Simulation summary

## monoclinic AlB$_{6}$N$_{7}$ (space group C2), neutral H at an interstitial site ($\mathrm{H_{i}}$), periodic cell with 56 atoms
r2SCAN+D3(BJ) results
remark: doubtful: the cell isn't fully relaxed
net μ$_{spin}$ per cell: 1 Bohr magnetons
largest local spin magnetic moment μ$_{spin}$: 0.172 Bohr magnetons

## Mg2Rh5B2Ge (space group P4/mbm), Al substituting for Ge, 1 in 4
HSE06 hybrid DFT results
substitution energy E$_{sub}$: -0.85 eV

## Ba2TiMnSe6 (space group P-3m1)
HSE06 hybrid DFT results
magnetic moment: 0.30 μB/atom

## beta1-potassium hexafluorouranate(IV), (10$\bar{1}$0) surface plane, film 5.7 angstroms in thickness
r2SCAN meta-GGA results
largest local spin magnetic moment μ$_{spin}$: 1.676 Bohr magnetons

## orthorhombic IrGa$_{2}$O$_{6}$ (space group Pnnm)
HSE06 hybrid DFT results
electronic DOS in a window of about ±0.4 eV centered on the Fermi energy: 0.158 states/eV per atom

## cubic V$_{7}$Ge (space group Pm$\bar{3}$), In-on-Ge substitution ($\mathrm{In_{Ge}}$), site fraction 1/4
MS0 results
electronic DOS in a window of about ±0.4 eV centered on the Fermi energy: 1.067 states/eV per atom

## tetragonal ordered Rb$_{2}$S$_{0.5}$Se$_{0.5}$(1 0 1) surface (space group P4/mmm), 13.5-Å-thick slab
MS0 results
conduction band minimum below the vacuum level: 0.81 eV

## rhombohedral Ca$_{4}$Ag$_{3}$Ge (space group R$\bar{3}$m), Bi-on-Ge substitution (BiGe), site fraction 1/4
r2SCAN+SOC results
substitution energy E$_{sub}$: -0.42 eV

## monoclinic Zr$_{2}$Ti$_{2}$C$_{3}$(0 1 0) surface (space group C2/m), 4.8-Å-thick slab
r2SCAN meta-GGA results
average nearest-neighbour interatomic distance: 2.098 angstrom
extent of the slab's atomic coordinates along the surface normal: 3.094 angstrom
shortest interatomic distance d$_{min}$: 2.000 angstrom

## Fe4ZnGaC2 (space group P-6m2), neutral Fe-on-Zn antisite, 32-atom cell, from the pure elements
DFT (PBEsol) results
formation energy E$_{f}$: 0.73 eV

## Tl2ZnF4 (space group I4/mmm), (001) surface, 13.8 Å film
DFT (PBEsol) results
conduction band minimum below the vacuum level: 2.31 eV

## monoclinic TiCoRh (space group P2/c)
DFT (PBEsol) results
remark: doubtful
magnetic moment: 0.03 μB/atom

## Fe5Ga3 (space group Cmmm), neutral H interstitial, 32-atom cell, Fe-rich
PET-OMat-S (machine-learned potential) results
formation energy E$_{f}$: 0.27 eV

## tetragonal TiIrO$_{4}$ (space group I4$_{1}$md)
HSE06 hybrid DFT results
electronic DOS in a window of about ±0.4 eV centered on the Fermi energy: 0.288 states/eV per atom

## tetragonal PdCu$_{3}$(1 0 0) surface (space group I4/mmm), 3.7-Å-thick slab
DFT (PBEsol) results
surface energy per unit area: 1.86 J m-2

## Ba2Se3 (space group Cmc21), (010) surface, 13.2 Å film
HSE06 hybrid DFT results
conduction band minimum below the vacuum level: 2.47 eV